With r2SCAN, we obtain for Ta4BAs (space group P4/mcc, #124) a bulk modulus B0 of 231 GPa.

With r²SCAN+rVV10, we obtain for Li2SrPaBr8 (space group P-1, #2) a distance between the nearest lithium and bromine atoms of 2.49 Å, a distance between the nearest protactinium and bromine atoms of 2.77 Å and a distance between the nearest strontium and bromine atoms of 2.98 Å.